Simulation summary

With PBEsol, we obtain for a (100)-oriented surface of tetragonal FeNi5Ga2 (I4/mmm) (3.7 Å film) a workfunction of 4.64 eV.
Calculations on a (010)-oriented surface of monoclinic CdSnO3 (cadmium metastannate) (P21/m) (6.5 Å film) with SG4 (remark: doubtful: it includes the strain energy of another functional's geometry) yield a surface energy per unit area of 1.03 J m⁻².
With PBEsol, we obtain for the (010) surface of YPt2In (P21/m) (8.7 Å film) a workfunction of 4.24 eV.
Calculations on NaAg2PS4 (I-42m) with PET-OMat-S (machine-learned potential) yield an enthalpy of formation of -0.44 eV/atom.